Simulation summary

Within r2SCAN+rVV10, ReOCl4 (P21/c) is found to have a magnetization M of 0.00 Bohr magnetons per atom.
Pu3Au4Al2 (C2/m) was studied in r2SCAN meta-GGA, where its magnetization M equals 0.00 Bohr magnetons per atom.
Within r2SCAN meta-GGA, CaCrFeC2 (I-4m2) is found to have a magnetization M of 0.00 Bohr magnetons per atom.
ZrTiZnAl (P4mm) was studied in r2SCAN meta-GGA, where its magnetization M equals 0.26 Bohr magnetons per atom.
Within r2SCAN+U, double perovskite La2CoPtO6 is found to have a magnetization M of 0.00 Bohr magnetons per atom.
Ce4ZnSe3 (Pm-3m) was studied in r2SCAN+rVV10, where its magnetization M equals 0.29 Bohr magnetons per atom.
Y5CoIn2 (Pbam) was studied in r2SCAN meta-GGA, where its magnetization M equals 0.00 Bohr magnetons per atom.
MgTaMn4 (F-43m) was studied in r2SCAN meta-GGA, where its magnetization M equals 0.00 Bohr magnetons per atom.
FeZr2S4 (Cm) was studied in r2SCAN meta-GGA, where its magnetization M equals 0.00 Bohr magnetons per atom.
Ba2Sr9Ca (P4/mmm) was studied in r2SCAN meta-GGA, where its magnetization M equals 0.17 Bohr magnetons per atom.
BaNi2Ir (R-3m) was studied in r2SCAN meta-GGA, where its magnetization M equals 0.20 Bohr magnetons per atom.
Within r2SCAN+U, BaLaMnO4 (I4mm) is found to have a magnetization M of 0.57 Bohr magnetons per atom.